First-principles data

PbHgF4 (I41/amd) was studied in r2SCAN, where its theoretical density equals 8.57 g/cm³ and its crystal binding energy relative to isolated atoms equals 3.22 eV/atom.

Within HSE06, aluminum tin selenide (Al2SnSe4) (Cccm) is found to have a theoretical energy gap of 2.34 eV.

potassium beryllium silicide (KBeSi) (P-6m2) was studied in r2SCAN, where its K0 equals 36 GPa.

P2O2Cl2F2 (P2_1/m) was studied in r2SCAN+rVV10, where its average volume per atom equals 18.9 Å³/atom.